{"formula": "the reaction Ti(N(CH3)2)3Cp(g) + 13/2 [AlH(CH3)2]2(g) → Al3Ti(s) + Al(CH3)2Cp(g) + 9 Al(CH3)3(g) + 3 HCN(g) + 19/2 H2(g)", "xc": "optB88-vdW//rev-vdW-DF2", "remark": "this method missed its lab check, putting depositions too far uphill", "reaction energy (electronic) [eV]": 11.15, "free energy change of the reaction at 200 °C, 1 bar of each gas [eV]": -0.85, "free energy change of the reaction at 300 °C, 1 bar of each gas [eV]": -3.03, "free energy change of the reaction at 400 °C, 1 bar of each gas [eV]": -5.21}